Crystal, Symmetry, System, Functional, Remark, Calculated VBM–CBM gap [eV], observed
ScCuOSe, Pmm2, -, optB88-vdW, -, 0.23, -
FeLa2O6Sc, P4/mmm, -, DFT-r2SCAN, -, 0.00, -
S3Sb4Se3, -, "sheet, biaxial strain ε_∥ = +2%", DFT-PBEsol, -, 0.78, -
AuGe3La2Si3, Amm2, at a pressure of 1 GPa, DFT-PBEsol, -, 0.00, -
FeB-type TiSi, Pnma, "+2% uniaxial strain along [010], other dimensions held", DFT (LDA), -, 0.00, "unstrained TiSi (Pnma): band gap 0 eV (metallic, no gap)"
MoS3SeW, R3m, (0001)-plane biaxial strain: +3%, LAK, doubtful: the gap is so narrow that the bands may be crossed or inverted, 0.14, -
LiNbO2, P63/mmc, -0.5% biaxial strain in the (0001) plane, GW (G₀W₀@PBE), "doubtful: the step to a band edge, which was taken from another method's bands, may not hold here", 2.41, -
GaInO3, R3c, -, DFT-HSE06, -, 3.40, "GaInO3 (β-Ga2O3 type, C2/m): band gap 3.3 eV (approximate)"